Compound  Space group  System  Method  Result
thortveitite-type In2Ge2O7  C2/m  +3.6% shear strain between [100] and [010]  PBEsol  lowest q = 0 optical phonon frequency ν_opt (minus sign if imaginary) -66.71 cm^-1
Ca₃Sc₄O₉  R3̄, no. 148  -  PBEsol  electron effective mass m* 0.85 m_0
perovskite KMgF3  Pm-3m  +2.25% shear strain between [001] and [110]  OFR2  calculated energy band gap 7.46 eV
MgGeSb2  I-42d  at 1.5 GPa  LDA+SOC  volume per atom 29.3 Å³/atom